Computed values

* a-SiO$_2$ terminated by OH at an areal density of 4.1 nm⁻², band of the Si-O stretch of OH bonded to Si (2 modes per cell) at the reacting site after the step O-H* + Si(nPr)(OMe)3 → O-Si(nPr)(OMe)2* + MeOH, cell area 1.5 nm²: r2SCAN+rVV10 (remark: not checked against measurements; one small patch, and a learned potential made the glass; the product may have lower forms; less sure, as it couples to atoms that were held) IR band intensity per simulation cell (electric field along the surface normal) 96 km/mol
* pristine molybdenum (110) substrate, surface Mo atom (bonded to 10 Mo, and to 2 C of the adsorbate; 0.1 Å above the adsorbate-free surface's top heavy atom) beside intact adsorbed 2,2,6,6-tetramethyl-3,5-heptanedione (enol), surface coverage 0.65 nm⁻²: r2SCAN ΔSCF on r2SCAN+rVV10 geometries (remark: its lab check passed, but had no case like this) Mo 3d5/2 binding energy (referenced to the Fermi level, calibrated to one measured line) 227.64 eV, Mo 3d5/2 BE shift from the substrate signal -0.26 eV, Mo 3d5/2 CLS in the initial-state approximation, relative to the substrate peak -0.18 eV, relaxation contribution to the Mo 3d5/2 chemical shift with respect to the substrate peak -0.08 eV